* orthorhombic Pt₃Si (001) surface, 8.3-Å-thick slab: hybrid DFT (HSE06) vacuum work function 5.03 eV
* Mn₆Co₅Ni (001) surface (Immm, orthorhombic), 6.0-Å-thick slab: hybrid DFT (HSE06) vacuum work function 3.95 eV
* Mg2NiGa3, (010) film, about 8 Å thick (on the ordered crystal's own axes), with Li for the outermost Mg: vdW-DF2 vacuum work function 3.75 eV
* In3Ga2As5 (C2), (100) surface, 4.7 Å film: DFT (r2SCAN) vacuum work function 4.34 eV
* MoRu₂Ni, (100) slab, ~8 Å slab cut parallel to the {11-20} planes of the hexagonal parent structure: DFT-PBEsol vacuum work function 4.49 eV
* Nb₇Ir₆ (101̄1) surface (R3̄m, rhombohedral), 13.4-Å-thick slab: r2SCAN+rVV10 vacuum work function 4.51 eV
* CdI₂, neutral missing I atom (V(I)) in a sheet, 36-atom simulation cell: DFT (r2SCAN) vacuum work function 3.68 eV
* HfTi₂Al₂, (100) slab, thickness ≈ 7 Å, indices referred to the ordered cell, Mg substituted for the outermost Al: DFT (r2SCAN) (remark: doubtful) vacuum work function 3.80 eV
* Ru₂Co₂NiSi₁₀, (110) slab, thickness ≈ 9 Å, indices referred to the ordered cell, Ir substituted for the outermost Co: hybrid DFT (HSE06) (remark: doubtful: this k-mesh is coarse for a metal) vacuum work function 4.96 eV
* WMn₂Si (110) surface (Fm3̄m, cubic), 4.1-Å-thick slab: hybrid DFT (HSE06) (remark: doubtful) vacuum work function 4.85 eV
* Ni₅Cu (101) surface (P4/mmm, tetragonal), 7.2-Å-thick slab: DFT-PBEsol vacuum work function 4.70 eV
* Rh2In2Sn (P4/mbm), (100) surface, 3.5 Å film: DFT (r2SCAN) vacuum work function 4.21 eV
* MoP (110) surface (I4₁md, tetragonal), 5.6-Å-thick slab: DFT (r2SCAN) vacuum work function 4.44 eV
* HfIrCuAl (F-43m), (110) surface, 8.8 Å film: DFT (r2SCAN) vacuum work function 4.16 eV
* YAgAl (101̄0) surface (P6̄2m, hexagonal), 6.2-Å-thick slab: hybrid DFT (HSE06) vacuum work function 2.99 eV
* Ta₂NbW₅ (100) surface (I4/mmm, tetragonal), 4.5-Å-thick slab: DFT-PBEsol vacuum work function 4.68 eV